Simulation summary

DFT (PBEsol) predicts that SnGe3Si2N8 [Imm2] (-2% biaxial strain in the (001) plane) has a lattice constant a of 5.680 angstrom, a unit cell dimension b of 5.721 angstrom, a lattice parameter c of 8.397 angstrom, a mass per unit volume of 6.144 g cm⁻³, a mean nearest-neighbour distance of 1.907 angstrom and a shortest Si–neighbor distance in the first coordination shell of 1.878 angstrom.